DFT results

At the HSE06 on r2SCAN geometries level, an H atom (of a hydroxyl; nearest O at 1.000 and 1.62 Å; its O has Ga at 1.94 Å (which has 4 O), Zn at 1.98 Å (4 O)) at interstitial H (charge -1; as a hydroxyl; nearest metals Ga at 2.3 Å, Zn at 2.4 Å, Zn at 2.7 Å, Ga at 2.8 Å and In at 2.9 Å) in low-density amorphous structure of InGaZnO₄ at 5.53 grams per cubic centimetre (remark: such values missed their lab check, which had only other elements; a learned potential made the glass; metals trap two of the electrons, and in HSE06 such forms are almost never as stable as charge +1) shows a quadrupole coupling C_Q of ²H of 0.190 MHz and a field-gradient asymmetry η of 0.17.